Simulation summary

clean β-Ga2O3(010) surface, Cl atom (bonded to Ga of the surface) of reacted AlCl3 (split into AlCl2 (on Ga and O) and Cl (on Ga)), surface concentration Γ = 0.73 nm⁻²; r2SCAN ΔSCF on r2SCAN+rVV10 geometries (remark: not checked against measurements; the surface is metastable, as it has a lower form; other products may be lower); Cl 2p3/2 core-electron binding energy shift (ΔCEBE) relative to Cl bound to Al in an isolated AlCl3 molecule: -2.16 eV; initial-state contribution to the Cl 2p3/2 core-level shift relative to Cl bonded to Al in gas-phase AlCl3: -0.67 eV; core-hole screening part of the Cl 2p3/2 CLS relative to Cl bonded to Al in an isolated AlCl3 molecule: -1.49 eV